Calculated properties

α-alumina (R-3c), pair made of a substitutional N impurity at the O site and a substitutional N impurity at the O site, charge +1, spin 1/2, about C1 symmetry, nucleus: Al with 4 O at 1.76 to 2.22 Å and 2 N at 1.86 to 2.05 Å, 2.05 Å from the atom with the most spin
functional: DD-PBE0 on HSE06 geometries
remark: the sign means little, as η is near 1
aluminum-27 nuclear quadrupole coupling eQV_zz/h: 8.45 MHz

wurtzite aluminum nitride, Al antisite on the N site, charge 0, spin 1, about C3v symmetry, nucleus: Al with 3 N at 1.86 to 1.87 Å and 1 Al at 2.32 Å, 2.32 Å from the atom with the most spin, mean of 3 alike
functional: PBEsol on HSE06 geometries
aluminum-27 nuclear quadrupole coupling eQV_zz/h: 5.55 MHz
spin-up minus spin-down electron count in the atom's Voronoi cell: 0.207 electrons